With GGA-PBEsol, we obtain for NbRh$_2$Zn (Fmmm) a density of states within about 0.4 eV of the Fermi level of 0.395 states/eV per atom. Calculations on Ca$_2$LaN$_2$ (C2/m) with DFT-LDA yield a density of states within about 0.4 eV of the Fermi level of 0.248 states/eV per atom. With HSEsol, we obtain for Nb5Co (P4/mmm) a density of states within about 0.4 eV of the Fermi level of 0.789 states/eV per atom. With GGA-PBEsol, we obtain for Ba4Mg4CuAg3 (I4mm) a density of states within about 0.4 eV of the Fermi level of 0.765 states/eV per atom, a shear modulus (Hill average) of 9.39 GPa, a Young's modulus (Hill average) of 24.84 GPa, a highest zone-centre vibration of the computed cell of 227.6 cm⁻¹, an energy of mixing from BaMgCu and BaMgAg in the P4/nmm structure of 3.032 meV/atom and a Poisson's ratio (Hill average) of 0.322.